Computed values

1. Sn₄AsF₄Cl [No. 8]: LDA calculated band gap 0.43 eV
2. Ga2InP3 [P3m1]: LDA mh* (harmonic average over directions) 0.183 m₀